Computed values

1. MoSc<sub>3</sub>N<sub>4</sub> (space group No. 13): r²SCAN maximum local magnetic moment 0.93 Bohr magnetons, spontaneous magnetization 0.00 T